Calculated properties

## glassy InGaZnO₄, O atom (bonded to 1 In and 3 Zn; 3.25 Å from the defect) at an O vacancy (charge +2; the missing O was bonded to 1 In and 3 Zn; nearest metals Zn at 2.0 Å, In at 2.2 Å, Zn at 2.4 Å, Zn at 2.7 Å and Zn at 3.3 Å)
DFT-r2SCAN results
remark: such values missed their lab check; a learned potential made the glass; includes a lasting rearrangement of the glass; the sign means little, as η is near 1
¹⁷O QCC (C_Q): -2.26 MHz
EFG tensor asymmetry: 0.93